3C-SiC (F-43m), B on Si's site next to C on Si's site, 3C polytype, charge 0, spin 1/2, about Cs symmetry, nucleus: Si with 4 C at 1.87 to 1.91 Å, 1.91 Å from the atom with the most spin, mean of 2 alike by r²SCAN on HSE06 geometries (remark: the isotropic part lacks core polarization) → Fermi-contact hyperfine coupling a for silicon-29 30.5 MHz, b(²⁹Si) (A∥ = a + 2b) 0.77 MHz
Si, Se–Se complex (Se_Si–Se_Si), charge +1, spin 1/2, about D3d symmetry, nucleus: Si with 3 Si at 2.32 to 2.35 Å and 1 Se at 2.40 Å, with the most spin, mean of 6 alike by PBEsol on HSE06 geometries (remark: probably depends on the cell's size; sensitive to the k-mesh; the isotropic part lacks core polarization) → Fermi-contact hyperfine coupling a for silicon-29 -10.7 MHz, b(²⁹Si) (A∥ = a + 2b) -4.87 MHz